Relaxed structures from a DFT study of the reaction O-H* + WCl5 → O-WCl4* + HCl (first ligand exchange) on hydroxylated monoclinic HfO2(-111), with 2.3 terminal OH and 2.3 bridging OH per nm²

They can include metastable forms and reference structures, such as a clean host or a free molecule. Learned potentials proposed many of the starting structures, and made any amorphous part.

A slab (Cl4H11Hf36O78W, net moment 1 μB), relaxed in r2SCAN+rVV10 with the first 45 atoms held:
130
Lattice="11.8704 0 0 -4.9449 11.0328 0 0 0 27.5" pbc="T T F"
H 5.751 0.775 6.004
H 0.148 4.439 6
H 6.411 8.122 6.001
O 6.536 0.742 6.556
O 0.933 4.409 6.553
O 7.196 8.091 6.554
H 7.313 2.317 6.789
H 1.708 5.995 6.787
H -3.897 9.674 6.787
O 7.827 3.063 7.194
O 2.221 6.74 7.193
O -3.384 10.418 7.194
O 10.59 0.437 7.717
O 4.985 4.115 7.717
O -0.62 7.793 7.717
O 4.18 0.523 7.891
O -1.425 4.201 7.891
O 4.84 7.878 7.891
O 1.743 1.992 8.309
Hf 9.5 2.307 8.263
O 8.008 5.67 8.308
Hf 3.895 5.984 8.263
O 2.403 9.348 8.307
Hf -1.71 9.662 8.263
Hf 6.26 0.164 8.485
O 8.253 0.694 8.528
Hf 3.756 2.563 8.468
Hf 0.655 3.841 8.484
O 2.648 4.372 8.528
Hf -1.849 6.241 8.467
Hf 6.92 7.519 8.484
O -2.957 8.05 8.527
Hf 4.416 9.918 8.467
Hf 0.508 0.409 8.787
Hf 6.774 4.087 8.787
Hf 1.168 7.764 8.787
O 5.817 2.115 9.188
O 0.213 5.793 9.187
O 6.478 9.47 9.187
O -0.555 2.245 9.378
O 5.71 5.923 9.378
O 0.105 9.6 9.378
O 8.502 3.201 9.728
O 2.897 6.879 9.728
O -2.708 10.556 9.728
O 3.697 2.759 10.428
O -1.905 6.456 10.44
O 4.368 10.129 10.433
O 6.606 0.142 10.791
O 1.007 3.825 10.782
O 7.287 7.517 10.802
O 0.209 0.291 10.945
O 6.472 3.982 10.937
O 0.857 7.659 10.944
Hf 5.495 1.977 11.291
Hf -0.12 5.66 11.306
Hf 6.152 9.332 11.292
Hf -0.265 2.278 11.542
Hf 5.999 5.964 11.539
O 4.224 0.411 11.622
O -1.385 4.087 11.591
O 4.881 7.771 11.579
Hf 0.381 9.633 11.585
O 9.636 1.67 11.686
Hf 8.515 3.488 11.75
O 4.028 5.367 11.676
Hf 2.902 7.179 11.746
O -1.598 9.031 11.685
Hf -2.687 10.851 11.753
Hf 8.359 0.118 11.978
Hf 2.757 3.809 11.963
Hf -2.832 7.456 12.012
O 1.779 1.786 12.35
O 2.418 9.162 12.344
O 8.039 5.468 12.355
O 7.236 1.947 12.488
O 1.631 5.636 12.486
O -3.978 9.314 12.554
O 4.552 3.013 12.824
O -1.069 6.648 12.885
O 5.196 10.305 12.86
O -0.265 2.586 13.559
O 6.019 6.296 13.564
O 0.317 9.848 13.63
O 8.818 3.499 13.904
O 3.231 7.197 13.894
O 2.425 3.69 14.041
O -2.355 10.864 13.96
O -3.162 7.356 14.126
O 3.092 11.027 14.069
Hf 1.48 1.713 14.489
Hf 7.748 5.345 14.487
Hf 2.126 9.03 14.477
O 5.598 1.401 14.744
Hf -3.635 9.336 14.733
Hf 7.604 1.924 14.805
Hf 4.498 3.254 14.778
O -0.001 5.06 14.783
Hf 1.996 5.608 14.792
Hf 5.141 10.578 14.815
O 0.226 0.133 14.868
O 6.515 3.764 14.928
Hf -1.093 6.836 14.895
O 0.915 7.435 14.903
O 6.303 8.777 14.913
Hf -1.255 3.453 15.048
Hf 5.006 7.154 15.04
Hf -0.568 10.912 15.153
O 9.677 1.558 15.406
O 4.069 5.262 15.378
O 3.267 1.751 15.506
O 3.928 9.006 15.543
O -2.355 5.284 15.553
O -1.679 8.866 15.604
O 6.636 6.282 16.046
O 1.191 10.055 16.033
O 0.436 2.698 16.086
H 0.951 3.444 16.499
H 1.668 10.742 16.55
O 7.315 1.407 16.737
O 1.742 4.981 16.703
H 7.12 6.528 16.862
O -3.706 9.476 16.918
H 8.065 1.423 17.336
H 2.505 4.954 17.285
Cl -0.366 7.407 17.662
W -2.291 8.825 17.739
Cl -1.04 10.899 17.728
Cl 8.462 6.801 18.288
Cl -2.424 9.237 19.981
